## gaseous SiH2(CO), name: carbonyldihydridosilicon
ωB97M-V//ωB97X-D3(BJ) results
change in the cation's energy on relaxing from the neutral's geometry: -0.52 eV

## gaseous SnCl2(NMe3), name: dichloro(trimethylamine)tin
ωB97M-V//ωB97X-D3(BJ) results
change in the cation's energy on relaxing from the neutral's geometry: -0.48 eV

## gaseous WHF3, name: trifluorohydridotungsten
ωB97M-V//ωB97X-D3(BJ) results
change in the cation's energy on relaxing from the neutral's geometry: -0.56 eV

## gaseous BMe2(NEtMe), name: (ethylmethylamino)dimethylborane
ωB97M-V//ωB97X-D3(BJ) results
change in the cation's energy on relaxing from the neutral's geometry: -0.45 eV